InRu2Zr (Fm-3m) by GGA-PBE -> density 9.92 g/cm³, energy above competing phases 20 meV/atom, cohesive energy 5.86 eV/atom, states at Fermi level 1.09 per eV per atom
B6CoV2 (R-3m), spin-unpolarized by GGA-PBE -> density 5.35 g/cm³, cohesive energy 6.37 eV/atom, states at Fermi level 0.58 per eV per atom
F2NeOV (P4mm) by r2SCAN+rVV10 -> density 3.69 g/cm³, cohesive energy 4.31 eV/atom
Cl4KMn (R-3) by r²SCAN -> density 2.44 g/cm³, energy above competing phases 29 meV/atom, cohesive energy 3.21 eV/atom
CaInMg (Pnma) by GGA-PBE -> density 3.56 g/cm³, cohesive energy 2.24 eV/atom, states at Fermi level 0.58 per eV per atom
Fe4Li3MnO8 (P1) by r²SCAN -> density 3.96 g/cm³, cohesive energy 4.92 eV/atom
MnFeS2 (Pmn21) by r²SCAN -> density 3.48 g/cm³, cohesive energy 4.22 eV/atom
CaO7S2 (C2) by r²SCAN -> density 2.43 g/cm³, energy above competing phases 5 meV/atom, cohesive energy 4.70 eV/atom